Simulation summary

BEEF-vdW on rev-vdW-DF2 geometries predicts that an ordered monolayer of the carboxylic acid C13H26O2 (R-COOH → RCOO* + H*, R = dodecyl, H* on a surface anion) on bare TiO2(110) in the rutile structure (remark: not checked against measurements; sensitive to the slab's thickness; a small difference, which magnifies errors; at one density or more, not every molecule is bonded to the surface; at one density or more, protons moved, so the layer isn't quite the equation's product) has a ΔE per added molecule (3.49 → 5.23 molecules/nm², ΔE < 0 favorable) of -1.1 eV.
LAK on r2SCAN geometries gives a Zn atom (bonded to 4 O; 3.18 Å from the defect) at an O vacancy with one H 2.1 Å away (charge -1; as H on metal; the missing O was bonded to 1 In, 1 Ga and 1 Zn; the metals nearest to the vacant site are Zn at 1.5 Å, Ga at 1.6 Å, In at 2.4 Å, Ga at 3.1 Å and Zn at 3.3 Å) in amorphous oxide with a metal composition of In:Ga:Zn = 1:3:2 (remark: such values missed their lab check; a learned potential made the glass; the structure isn't a minimum in HSE06; metals trap two of the electrons, and in HSE06 such forms are almost never as stable as charge +1) a ⁶⁷Zn quadrupolar coupling constant C_Q of 20.3 MHz.
r2SCAN+rVV10 predicts that one He atom in LaAlO3 glass (remark: not checked against measurements; a learned potential made the glass; in some cells the top is approximate, as no saddle converged, or a lower site may be missing) has a median migration energy Em of 5 model cells (deepest site to the peak of the lowest-barrier path across the glass) of 0.99 eV and a ZPE-corrected Ea for diffusion (energy maximum on the lowest-barrier route through the amorphous solid, relative to the deepest site, median of 5 cells) of 1.00 eV.
hybrid DFT (HSE06) gives an N vacancy plus F close to the interface between SiO2 and a polar face of GaN (3.9 Å from the SiO2/Ga-face GaN(0001) interface (interface 1), on the GaN side) (remark: one site in one model; a metastable level; this method missed its lab check) a trap energy ET − EV for the +2/+1 transition, with respect to the GaN valence band of 2.73 eV and a trap energy ET − EV for the +1/0 transition, with respect to the GaN valence band of 2.32 eV.
harmonic transition-state theory on RPBE//rev-vdW-DF2 predicts that the surface step AlH(CH3)2(ads) → AlH(CH3)(ads) + CH3(ads) on Al/Sc-terminated Al3Sc(111) with a preadsorbed Cl coverage of 8.6 nm⁻² (lateral cell area: 1.16 nm²) has a log10 of the forward rate coefficient in s⁻¹ at 200 °C of -4.6, a log10 of the forward rate coefficient in s⁻¹ at 300 °C of -1.7 and a log10 of the forward rate coefficient in s⁻¹ at 400 °C of 0.3.
harmonic transition-state theory on optB88-vdW//rev-vdW-DF2 predicts that the reaction NiCp(NO)* → Ni(Cp)* + NO* on Ni/Si-terminated NiSi(111) precovered with 2.6 N(CH3)2 per nm² (1.16 nm² cell) (remark: the same calculation in rev-vdW-DF2 missed its lab check on clean surfaces' barriers; the layer rearranges into a higher form than its reference, and a lower one may exist; may be too fast, as any rise to the separated fragments isn't counted) has a log10 of the unblocked reaction probability per gas-surface encounter at 300 °C (no blocking by the layer) of 0.0.
RPBE on r2SCAN+rVV10 geometries gives a shorted ferroelectric capacitor whose IrO2(101) electrodes meet the P4mm PbZr0.5Ti0.5O3(001) film with their O planes (11 cation planes thick, ending in (Zr,Ti)O2, ordered alloy, rutile IrO2 strained to fit the film, abrupt single-domain model) (remark: the same calculation in r2SCAN+rVV10 missed its lab check; the electrode is strained by up to 5.9%; an electrode reconstructed; includes any change in the interface's bonding) a ΔφBn on switching P from pointing toward the electrode to pointing away from it of 1.08 eV.
RPBE predicts that intergranular diffusion of niobium along the Σ3(111)[1-10] symmetrical tilt boundary of bcc molybdenum (remark: the same calculation in r2SCAN missed its lab check) has a diffusion activation energy along [1-10], including any defect formation of 2.12 eV, a diffusion activation energy along [11-2], including any defect formation of 2.12 eV, an activation energy in the easiest direction minus the bulk value of -1.86 eV and an activation energy of the triple product sδD_gb minus that of bulk diffusion (easiest direction) of -1.90 eV.